Ru(C2H5)(CO) adsorbed on Ru(10-11) by rev-vdW-DF2 => C-H bond length within the adsorbate 1.20 Å, C-O bond length within the adsorbate 1.25 Å